Simulation summary

Tl2ZrCl4IBr in No. 8 by WC -> electron band mass 1.77 m₀
ordered Mo0.5W0.5S2 in No. 187 by r2SCAN+D3(BJ) -> average volume per atom 17.9 A^3/atom
LaCuSi in No. 194, on the lattice of LaZnSi by DFT (PBEsol) -> D(E) averaged from about 0.2 eV below to about 0.2 eV above E_F 0.781 states/eV per atom
silica in No. 1 by DFT (PBEsol) -> bulk modulus B_0 51 GPa; vs expt.: SiO2 (amorphous, fused silica): bulk modulus = 38 GPa
WPtCu in No. 129 by AM05 -> computed band gap E_g 0.00 eV
Ti5Al in Cmmm by SevenNet-l3i5 (machine-learned potential) -> formation enthalpy -0.19 eV/atom
KMg4SbBi2 in No. 123, +0.8% uniaxial strain along [001] by WC -> wavenumber of the lowest-lying optical phonon at the Brillouin zone centre (negative if imaginary) 42.92 cm^-1
Sn3Se4Te2 in No. 164, +1.6% uniaxial strain along [11-20] by DFT-LDA (remark: doubtful: it relaxed to a cell whose proportions differ from the given one's by over 8%) -> computed band gap E_g 0.00 eV
NbMoS3Se in No. 156, -1.5% uniaxial strain along [11-20] by SCAN+rVV10 -> D(E) averaged from about 0.2 eV below to about 0.2 eV above E_F 0.464 states/eV per atom, elastic strain energy 2.732 meV/atom, uniaxial stress (tension positive) -2.709 GPa
W2RuCu in No. 65, on the lattice of W2RuPt by DFT (PBEsol) (remark: doubtful) -> average Fermi velocity 4.583 10⁵ m/s
ordered Rb0.5Li0.5NaSe0.5S0.5 in No. 44 by r2SCAN meta-GGA -> wavenumber of the lowest-lying optical phonon at the Brillouin zone centre (negative if imaginary) -123.0 cm^-1, average electronic part of the relative permittivity 3.612, directionally averaged long-wavelength refractive index 1.901
SnPdTe3S in No. 8 by PBEsol+DMFT -> largest paramagnetic-state d-shell local moment at long times 0.015 μB, maximum instantaneous local moment of a d shell 0.870 μB, QP mass enhancement 1.012
NbV3O10 in P1 by DFT-LDA -> electron band mass 1.01 m₀
B2NP in P-4m2 by PET-OMat-S (machine-learned potential) -> bulk modulus B_0 225 GPa
Zn5S2Se2Te in I-4m2 by Stillinger-Weber (force field) (remark: without LO-TO splitting) -> highest optical phonon frequency at Γ 443 cm^-1
Fe6CoNi3 in No. 38 by PET-OMat-S (machine-learned potential) -> bulk modulus B_0 158 GPa